compound; symmetry; functional; shear modulus [GPa]; Young's modulus [GPa]
rhombohedral Sc₃SbTe₂; No. 166; r2SCAN+rVV10; 41; 103
Ti6Ga2H; Fm-3m; r²SCAN; 77; 192
tetragonal BaO2; I4/mmm; r²SCAN; 40; 102
BaMg5Sb4; P-3m1; r²SCAN; 19; 49
monoclinic Sc₅MoN₆; No. 12; r²SCAN; 172; 410
tetragonal Ni₂N; No. 123; r²SCAN; 85; 229
monoclinic InGa₂N₃; No. 8; r2SCAN+rVV10; 85; 219
YTaN2; Pnma; r²SCAN; 155; 380
cubic Nb₄Sn₃; No. 220; r²SCAN; 65; 170
tetragonal Zr₃SiO₈; No. 121; r²SCAN; 40; 114
orthorhombic SrZnO₂; No. 62; r²SCAN; 55; 139
tetragonal MnCoGa; No. 107; r²SCAN; 71; 186